At the PBE+D3(BJ) level, AlB3N4 [Imm2] (remark: doubtful) shows an electron band mass of 0.95 m_0.